## AcBbA BcCaB-stacked bilayer In2S3 (α-In2Se3 structure) with the tetrahedral sides facing each other, εxx = εyy = -2%, atomic planes listed from the bottom, A/B/C for anions and a/b/c for cations
HSE06 on r2SCAN+rVV10 geometries results
remark: not checked against measurements; a layer's own planes slip at some shifts, so it may keep its form only by symmetry
interlayer electrostatic potential difference (top minus bottom, averaged over each layer's atoms): 10.0 mV